Simulation summary

| formula | theory | remark | adatom adsorption energy E_ads (gas-phase atom as zero, negative if bound) [eV] |
|---|---|---|---|
| In adatom on bare TiC(100) | RPBE | the same calculation in r2SCAN+rVV10 missed its lab check on metal adatoms | -1.686 |
| Fe/Rh(111) (single adatom) | r²SCAN+rVV10 | this method missed its lab check on metal adatoms; the slab's magnetism may be an artefact | -4.272 |
| single zinc adatom on the fluorine-terminated (111) surface of silicon (one fluorine atom per top-layer atom) | r²SCAN+rVV10 | this method missed its lab check on metal adatoms; an idealized termination | -0.091 |
| lone gallium adatom on the graphene surface | rev-vdW-DF2 | the same calculation in r2SCAN+rVV10 missed its lab check on metal adatoms | -0.980 |
| single Pd atom adsorbed on monolayer 1T-PtS2 | HSE06+D3(BJ)//r²SCAN+rVV10 | the same calculation in r2SCAN+rVV10 missed its lab check on metal adatoms | -2.223 |
| a single Zr adatom on bare RuAl(110) | rev-vdW-DF2 | the same calculation in r2SCAN+rVV10 missed its lab check on metal adatoms | -7.038 |
| a single Mo adatom on Ag(111) under 3% of biaxial compression | DFT-PBEsol | the same calculation in r2SCAN+rVV10 missed its lab check on metal adatoms | -2.126 |
| Fe/Re(0001) (single adatom) | DFT-PBEsol | the same calculation in r2SCAN+rVV10 missed its lab check on metal adatoms | -4.765 |